Computed values

formula	space group	system	functional	remark	result
Rb2VMnF6	Fm-3m	-	DFT-PBEsol	-	maximum local spin moment 4.365 μB
In2B5N7	Cm	Si dopant on a B site (Si_B) (site 4 of 5), sublattice concentration 1/15	TM	doubtful	total spin magnetic moment of the cell 0.185 μB; maximum local spin moment 0.047 μB
LiTlCl4	C2/m	-	DFT (LDA)	-	electron band mass 0.51 m_e
(110) NaO3Cl surface	P2_13	9.3 Å thick layer	DFT-r2SCAN	-	calculated band gap Eg 5.7 eV
(100) ZrRhAu surface	I4mm	8.5 Å thick layer	DFT-HSE06	-	near-Fermi-level density of states (DOS, window half-width ≈ 0.2 eV) 0.420 states/eV per atom
SnZnSe2	P63mc	sheet, 3 layers	r2SCAN+D3(BJ)	-	cleaving energy 0.4 J m-2
ZrRuAu2	P4/mmm	neutral Ru vacancy, 32-atom cell, from the pure elements	DFT-r2SCAN	-	defect formation energy 1.4 eV
Ga6P5As	P-4m2	-	DFT-r2SCAN	-	a-axis lattice constant 3.881 Å; cell length c 16.44 Å